{"formula": "cinnabar-type mercuric selenide", "xc": "PET-MAD-S 1.6 (machine-learned potential)", "highest Γ-point phonon frequency of the simulation cell [1/cm]": 227.2}
{"formula": "CuNa₂RbS₂", "sg": "I4/mmm", "xc": "DFT-PBEsol", "highest Γ-point phonon frequency of the simulation cell [1/cm]": 437.9}
{"formula": "Cd₂K₂SPo₂", "sg": "C2/m", "xc": "hybrid DFT (HSE06)", "highest Γ-point phonon frequency of the simulation cell [1/cm]": 309.4}
{"formula": "Ga₂Al₄N₃P₃", "sg": "Cm", "xc": "rVV10", "highest Γ-point phonon frequency of the simulation cell [1/cm]": 634.7, "formation energy referenced to the R3m phases of Al₂NP and Ga₂NP [meV atom⁻¹]": -4.591}
{"formula": "BaSbAsBi", "sg": "Cm", "xc": "DFT (LDA)", "highest Γ-point phonon frequency of the simulation cell [1/cm]": 191.2}
{"formula": "YKSe₂", "sg": "C2/m", "xc": "DFT-PBEsol", "remark": "doubtful: it relaxed to a cell whose proportions differ from the given one's by over 8%", "highest Γ-point phonon frequency of the simulation cell [1/cm]": 218.7}
{"formula": "ordered PtSe₀.₅S₀.₅", "sg": "Fmmm", "xc": "SG4", "highest Γ-point phonon frequency of the simulation cell [1/cm]": 401.9, "formation energy referenced to the P42/mmc phases of PtS and PtSe [meV atom⁻¹]": 24.22}
{"formula": "Ta2O5", "sg": "Pmmn", "case": "+4.5% biaxial strain in the (001) plane, other dimensions held", "xc": "DFT-PBEsol", "highest Γ-point phonon frequency of the simulation cell [1/cm]": 813.3, "elastic strain energy [meV atom⁻¹]": 88.02, "mean in-plane normal stress in the tension-positive convention [GPa]": 20.39}